First-principles data

| Crystal | Space group | System | Method | Remark | Result |
|---|---|---|---|---|---|
| SiO2 (amorphous, surface OH: 4.1 nm⁻²) | - | gain peak (mostly the symmetric C-H stretch of CH2 bonded to two C) in the infrared difference spectrum (after less before, reacting groups only, field normal to the surface, 20 cm-1 line width) of the step O-H* + O-Si(nPr)Cl2* → (O)2Si(nPr)Cl* + HCl (earlier: Si(nPr)Cl3 binds at O-H and loses Cl as HCl), slab model with a cell area of 1.5 nm² | r2SCAN+rVV10 | such values missed their lab check in r2SCAN+rVV10; one small patch, and a learned potential made the glass; the product may have lower forms | harmonic frequency 3020 cm^-1 |
| cubic Y2O3 | Ia-3 | F on O's site next to Ge on Y's site, charge -1, spin 1/2, on the Y site with 6 O at a mean 2.28 Å, about C1 symmetry, nucleus: Y with 6 O at 2.28 to 2.32 Å, 3.29 Å from the atom with the most spin | HSE | the isotropic part lacks core polarization | isotropic HFCC of ⁸⁹Y 0.14 MHz; ⁸⁹Y dipolar hyperfine coupling constant T (A∥ = A_iso + 2T) -0.77 MHz |
| O2Zr | P4_2/nmc | (001) surface, tetragonal structure, 15.7 Å slab, cut between atomic planes 0.56 Å apart, with O outermost on both sides, reconstructed in a cell of 3.60 × 7.20 Å, for the Zr atom 0.92 Å below the outermost atom | r²SCAN | - | q_Bader 2.61 e; shortest Zr-O interatomic distance 1.988 angstrom |
| monoclinic HfO2 | P2_1/c | Lu–Ti defect pair (Lu_Hf–Ti_Hf), charge +1, spin 1, about C1 symmetry, nucleus: Ti with 7 O at 1.82 to 2.22 Å, part of the defect, 2.08 Å from the atom with the most spin | HSE | transition-metal guests' couplings missed their lab check; much of the isotropic part may be the PAW potential's error; the orbital term is left out, and may be large | isotropic part of the ⁴⁷Ti hyperfine tensor 1.71 MHz |
| gaseous TeO | - | name: tellurium monoxide | binary-encounter-Bethe (BEB) theory on G0W0 levels//ωB97X-D3(BJ) | not checked against measurements | E(σ_max) for electron-impact ionization 68 eV |
| H_i in a-InGaSnZnO (In:Ga:Sn:Zn = 2:1:1:2) | - | simulation cell of 145 atoms, sample ID 2 | r²SCAN | a learned potential made the glass; not checked against measurements | mean O-site energy relative to the most stable form identified, over all O sites, +1 charge state 0.86 eV; spread (standard deviation) of the site energies over all O sites, charge state +1 0.35 eV |
| the reaction MoF6* + BH2* → MoF5* + BH2F* on Mo(111) | - | - | optB88-vdW//rev-vdW-DF2 | the same calculation in rev-vdW-DF2 missed its lab check; the path may rise further; only an estimate, as no saddle converged | E_TS − E_IS, with the reactants adsorbed separately as the initial state 0.28 eV |
| 4H-CSi | P6_3mc | Ti–O defect pair (Ti_Si–O_i), 4H polytype, charge -1, spin 1/2, on the quasi-cubic site of Si, about Cs symmetry, nucleus: Si with 4 C at 1.84 to 1.91 Å, 2.97 Å from the atom with the most spin, mean of 2 alike | HSE | this charge is never the stable one; sensitive to the k-mesh; rough, as it's sensitive to the k-mesh; the isotropic part lacks core polarization | ²⁹Si principal hyperfine coupling constant (smallest in magnitude) -5.31 MHz; ²⁹Si hyperfine parameter A_2 (principal values ordered by magnitude) -5.51 MHz; largest-magnitude principal value of the ²⁹Si hyperfine tensor -11.2 MHz |
| SiH2CH3 adsorbed on Ru/Si-terminated CsCl-type RuSi(110) precovered with 3.1 PF3 per nm² | - | periodic surface cell of 0.97 square nanometres | RPBE//rev-vdW-DF2 | the same calculation in rev-vdW-DF2 missed its lab check on clean surfaces | formation energy referenced to gas-phase CH4, SiH4 and H2 -0.04 eV; weakening of adsorption relative to the clean surface (positive if weaker) 0.39 eV |
| amorphous In-Ga-Zn oxide (In:Ga:Zn = 4:2:3) | - | O atom (bonded to 2 In and 1 Ga; to 1 In, 1 Ga and 1 Zn without the defect; 3.29 Å from the defect) at an O vacancy (charge +2; the missing O was bonded to 1 In, 1 Ga and 1 Zn; nearest metals In at 2.3 Å, Zn at 2.7 Å, Zn at 2.7 Å, Ga at 3.2 Å and Ga at 3.4 Å) | LAK on r2SCAN geometries | such values missed their lab check; a learned potential made the glass; includes a lasting rearrangement of the glass | ¹⁷O quadrupole coupling constant (C_Q) 5.07 MHz |
| interstitial carbon near the 4H-SiC(1-100)/SiO2 interface | - | 0.9 Å into the 4H-SiC from interface 1, bonded to 3 C at charge +2, bonded to 3 C + 1 Si at charge -2 | TASK | one site in one model; shallow levels aren't counted; includes a wider rearrangement of the stack; the defect moves or rebonds away from this site | lowest-formation-energy charge state with the Fermi level at the valence band edge of 4H-SiC 2 e; q(E_F = E_C), 4H-SiC -1 e |
| H3O⁺-assisted cleavage of the Sc–N bond by HF in water for the ScF2(H2O)-NHSc(OH)2(H2O) cluster model of ScN | - | explicit solvation by 3 extra waters, 1 molar etchant in preassociated form, bond from metal to entering group formed first | r2SCAN-D4/SMD//B3LYP-D4 | this method missed its lab check; the metal has fewer neighbors than in many solids, so may react far more easily than its film; the metal may hold too few waters; ωB97M-V's barriers on metals are below measured ones; forms with a further bridge, which can be much lower, were left out | largest free energy barrier at 25 °C measured from the reactants or any preceding minimum 50.5 kJ mol⁻¹; base-10 logarithm of the per-bond Eyring rate in s⁻¹ at 25 °C and a pre-associated etchant concentration of 1 mol L⁻¹ 3.9 |
| substitutional In on one Al site 2.9 Å below the Al-terminated NiAl(100) surface | - | - | RPBE on rescaled rev-vdW-DF2 geometries | the same calculation in rev-vdW-DF2 missed its lab check on pure metals | solute segregation energy (zero at the corresponding site 5.7 Å deep, negative where this site is more stable) -0.19 eV |
| diamond(111) with a full monolayer of H, one on each top C | - | reacted atomic O (turned into OH (with H from the slab, on C)), surface coverage 1.14 nm⁻² | r2SCAN on r2SCAN+rVV10 geometries | other products may be lower | change in the vacuum energy level from the adsorbate-free to the adsorbate-covered surface 0.14 eV |
| reaction Co(tmeda)Cl2* + Si* → Co(tmeda)Cl* + SiCl* on Co(0001) | - | tmeda: tetramethylethylenediamine | RPBE//rev-vdW-DF2 | this method puts whole depositions too far uphill; a bond is so stretched that an adsorbate may be little more than its pieces; a pose with a barely broken bond is lower | ΔE_r (each adsorbed species calculated separately) -0.33 eV |
| a shorted capacitor of polar (Pca21) ZrO2 (001) on Ti-ended TiN(111) and under Mo(110) | - | 8 cation planes thick, rock-salt TiN and bcc Mo strained to fit the film, abrupt single-domain model, polarization counted from cubic fluorite | r2SCAN+rVV10 | not checked against measurements; a band edge is near the Fermi level in r2SCAN+rVV10, so carriers may spill into the film; electrons in the film probably pin an interface's barrier | polarisation-induced change in mean electron barrier Δφ_n (both interfaces, up state minus down state) 0.41 eV |
| wurtzite-structure GaN containing 8.33 at.% calcium and 8.33 at.% tin relative to total cations | - | 0 GPa, Ga40Ca4Sn4N48 quasirandom supercell, single configuration | GGA-PBEsol | the same calculation in HSE06 missed its lab check | calculated electronic band gap (counting any defect levels) 1.12 eV |
| hexagonal La2O3 | P-3m1 | interstitial O, net spin moment: 0 μB for charge 0, 1 μB for charge -1, metastable defect configuration for charge -1 | DD-r2SCAN + one-dimensional multiphonon theory with HSE06 coupling | one charge is never the lowest (negative U); from an extrapolated curve; such values missed their lab check badly, and real capture can be far faster | direct non-radiative multiphonon capture cross-section for electrons at 300 K, defect initially in charge state 0 8.1e-15 cm² |
| N substituting for O together with added H near the amorphous SiO2/amorphous InGaZnO4 interface (structural model 2) | - | 1.5 Å into the a-InGaZnO4 from interface 1 | r²SCAN | one site in one model; a metastable level in HSE06; the glass itself may hold the carrier; the passivant doesn't stay bonded at the defect; a nearby site is lower; a lower state of another sort isn't counted; includes a wider rearrangement of the stack; an unsure charge correction; its depth differs with its charge; the same calculation in HSE06 missed its lab check | trap energy E_T − E_V for the +5/+4 transition, with respect to the a-InGaZnO4 valence band 1.22 eV; trap energy E_T − E_V for the +4/+3 transition, with respect to the a-InGaZnO4 valence band 0.73 eV |
| inward diffusion of N at the Si-terminated IrSi(011) surface | - | axes b < a < c, the most weakly bound atom of an adsorbed layer of 5.1 N atoms/nm² (4 per cell), with the others left on the surface, from its most stable site up to 2.15 Å deep to that 2.15 to 4.3 Å deep | rev-vdW-DF2 + harmonic transition-state theory | not checked against measurements; the layer reconstructs the surface, and other reconstructions may be lower; a whole plane shifted sideways, so it may depend on the slab's size; metastable, as a structure with another adatom moved lies lower | base-10 logarithm of the rate constant in s⁻¹ at 200 °C -3.1; base-10 logarithm of the rate constant in s⁻¹ at 300 °C -0.2; base-10 logarithm of the rate constant in s⁻¹ at 400 °C 1.8 |
| bare In0.5Ga0.5As(110) | - | etch step (*As)(*Br)GaBr2 → the surface without it + GaBr3(g) (GaBr3 leaving; once the site has reacted with 3 Br2), 1.46 nm² cell | RPBE//r2SCAN+rVV10 | not checked against measurements; the alloy is an ordered stand-in | energy change on reaction to the separated products -0.24 eV |
| amorphous gallium-zinc oxide (2:1 Ga:Zn) | - | O atom (bonded to 2 Ga and 1 Zn; 2.76 Å from the defect) at interstitial H (charge +1; as a hydroxyl; nearest metals Ga at 2.3 Å, Ga at 2.5 Å, Ga at 2.5 Å, Ga at 2.7 Å and Zn at 2.8 Å) | LAK on r2SCAN geometries | such values missed their lab check; a learned potential made the glass; includes a lasting rearrangement of the glass | ¹⁷O quadrupole coupling constant (C_Q) 4.78 MHz |
| near-interfacial H_i defect in a heterostructure of HfO2/SiO2 on Si0.75Ge0.25(001) epitaxially strained to Si | - | 0.6 Å into the Si0.75Ge0.25 from interface 1, the upper (001) face of Si0.75Ge0.25 against SiO2, bonded to 2 Si at charge +1, bonded to 1 Si at charge -1 | r²SCAN | one site in one model; its rebonding leaves an atom further out short of a bond; the same calculation in HSE06 missed its lab check | effective electron correlation energy, U_eff, of the defect in charge state 0 -0.38 eV |
| the gas-phase dissociative ionization e⁻ + SeH(NHtBu) → SeH⁺ + NHtBu + 2 e⁻ | - | - | r2SCAN-D4//ωB97X-D3(BJ) | not checked against measurements | thermochemical threshold at 0 K 11.88 eV |